[rev-vdW-DF2] SiBr* + H* → HBr* + Si* on TaSi₂ (101̄2), Si-terminated surface (remark: this method missed its lab check; the surface itself rearranges; an earlier saddle may be higher): activation energy relative to the separately adsorbed reactants = 1.75 eV
[RPBE-D3//r2SCAN+rVV10] BCl₃ on α-cristobalite SiO₂ (101) with 4.9 CH₃ groups bonded to Si per square nanometre, coverage 0.61 per nm², intact (remark: not checked against measurements): E_ads (negative for stable adsorption) = -0.26 eV
[HSE06 on r2SCAN geometries] amorphous indium gallium zinc oxide with an atomic ratio of In:Ga:Zn = 1:1:4, O atom (bonded to 1 Ga and 3 Zn; 2.74 Å from the defect) at an O vacancy holding one H (charge +1; as H on metal; the missing O was bonded to 1 In and 3 Zn; nearest metals Zn at 1.7 Å, Zn at 1.9 Å, In at 2.2 Å, Zn at 2.5 Å and Ga at 3.6 Å) (remark: such values missed their lab check; a learned potential made the glass): nuclear quadrupole coupling constant C_Q of ¹⁷O = -3.21 MHz
[RPBE on r2SCAN geometries] (111)-oriented Si slab terminated with one H per top atom and then given 2.6 F-for-H substitutions per nm², recoil ejection of F from the surface, kick along the outward normal to the F atom, which has 1 F-Si bond to the surface and is outermost, 1.15 nm² cell at 0 K (remark: the same calculation in r2SCAN missed its lab check on differences between elements' cohesive energies): neutral F removal energy at frozen geometry = 5.58 eV